Calculations on O_i in a-InGaZnO4 (at a site where it rests at charge 0 as a peroxide ion, with O bonded to In at 2.12 Å, In at 2.16 Å, and O bonded to In at 2.11 Å) with HISS (remark: a learned potential made the glass; not checked against measurements, and a related check on crystals missed; a single hole may be bound too weakly; one site in one model) yield an effective correlation energy U of -0.70 eV.